Formula	Functional	Minimum Al distance at the step's foot [Å]	Magnitude of the Hirshfeld spin moment at the step's foot [μB]
single Cu adatom at a close-packed step of Al(100)	r²SCAN+rVV10	2.39	0.00